bare monoclinic HfO2(-111), surface Hf atom (bonded to 6 O, and to O of the adsorbate; 1.3 Å below the adsorbate-free surface's top heavy atom) beside the adsorbed product of the step MoO2Cl2 → MoO2Cl* + Cl*, coverage 0.76 per nm²; HSE06 ΔSCF on r2SCAN+rVV10 geometries (remark: its lab check passed, but had no case like this; its calibration, in a metal, may not carry over; the product may have lower forms; less sure for a transition metal in a compound); core-level Hf 4f7/2 binding energy (from the vacuum level of the adsorbate-free surface, calibrated to one measured line) 21.79 eV